With r2SCAN with HSE06 band edges, we obtain for Y vacancy in YP5 in P21/m (in the growth that favours it most) (remark: further charges may be stable) a defect formation energy at the valence band maximum (q = 0) of 3.59 eV, a defect formation energy at the valence band maximum (q = -1) of 4.19 eV, a defect formation energy at the valence band maximum (q = -2) of 4.73 eV and a defect formation energy at the valence band maximum (q = -3) of 5.27 eV.

With r2SCAN with HSE06 band edges, we obtain for S on Se's site in Ag2B2SeS3 in C2 (in the growth that favours it most) (remark: further charges may be stable; Its formation energy is below zero at every Fermi level, so either the crystal takes up this defect in bulk, or a competing phase that would limit it isn't listed) a defect formation energy at the valence band maximum (q = 0) of -0.22 eV, a defect formation energy at the valence band maximum (q = -1) of 2.15 eV and a defect formation energy at the valence band maximum (q = -2) of 4.52 eV.

Calculations on interstitial Cu in AlF3 in Cmcm with hybrid DFT (HSE06) yield a (2+/+) double donor level above the valence band of 2.08 eV, a (2+/+) double donor level below the conduction band of 8.17 eV, a (+/0) donor level above the valence band of 7.06 eV, a (+/0) donor level below the conduction band of 3.20 eV, a (0/-) acceptor level above the valence band of 9.40 eV and a (0/-) acceptor level below the conduction band of 0.86 eV.

With r2SCAN with HSE06 band edges, we obtain for Ni vacancy in half-Heusler ScNiSb in F-43m (in the growth that favours it most) a midgap formation energy of 0.34 eV.

Calculations on the (001) surface plane of magnesium tin germanide Mg$_6$Sn$_2$Ge in No. 71 (outermost layer Mg$_2$Sn, subsurface Mg$_2$Ge) with DFT (r2SCAN) yield a direction-averaged surface stress (tensile positive) of 0.4 N/m.

With r2SCAN+rVV10 with HSE06 band edges, we obtain for a Te-on-Ge antisite in GeSb$_2$Te$_4$ in No. 160 (in the growth limit that most favours this defect) (remark: further charges may be stable) a defect formation energy at the valence band maximum (q = +2) of 0.98 eV, a defect formation energy at the valence band maximum (q = +1) of 1.19 eV and a defect formation energy at the valence band maximum (q = 0) of 1.26 eV.

Calculations on MgAs$_2$Se$_4$ in No. 166 with hybrid DFT (HSE06) yield a calculated monolayer bandgap E$_g$ of 1.35 eV.

Calculations on a Ti-on-Hf antisite in hafnium titanium oxide HfTiO$_4$ in No. 88 with hybrid DFT (HSE06) yield a (2+/0) transition level above the valence band of 0.85 eV, a (2+/0) transition level below the conduction band of 4.12 eV, a (0/-) acceptor level above the valence band of 3.50 eV, a (0/-) acceptor level below the conduction band of 1.47 eV, a (-/2-) double acceptor level above the valence band of 4.69 eV and a (-/2-) double acceptor level below the conduction band of 0.28 eV.